Computed values

regular Si-Si bond with 2 added Cl atoms near the nitrided SiO2/Si(001) interface, 1.2 Å from interface 1 on the Si side by DFT (r2SCAN) (remark: one site in one model; the defect moves or rebonds away from this site; not checked against measurements) → binding energy of 2 Cl relative to free atoms (positive = bound), in charge state 0 before and after 3.63 eV, energy to remove 2 Cl atoms to the free-atom limit, Fermi level at the top of the Si valence band 3.63 eV, binding energy w.r.t. 2 gas-phase Cl atoms (positive when bound), mid-gap Fermi level of Si 3.63 eV, dissociation energy into 2 free Cl atoms, Fermi level at the CBM of Si 3.63 eV